Computed values

According to r2SCAN, neutral Zn on the Al site (ZnAl) (site 2 of 2) in monoclinic ZnAl4O7 (space group No. 15) (supercell size: 48 atoms, reference: pure elements) (remark: doubtful: the cell isn't fully relaxed) has an energy of formation of 6.60 eV.

According to r2SCAN, a neutral Ge vacancy (VGe) in tetragonal MgLaPtGe2 (space group No. 119) (supercell size: 25 atoms, reference: pure elements) has an energy of formation of 1.37 eV.

According to r2SCAN, a neutral Y vacancy (VY) (next to 4 Cu and 4 Pd) in tetragonal Y3PdCu2 (space group No. 123) (supercell size: 24 atoms, reference: pure elements) (remark: doubtful) has an energy of formation of 2.19 eV.

According to PET-OMat-S (machine-learned potential), a neutral Ir vacancy (VIr) (site 1 of 2) in trigonal RuIrPd (space group No. 156) (supercell size: 54 atoms, reference: pure elements) has an energy of formation of 2.10 eV.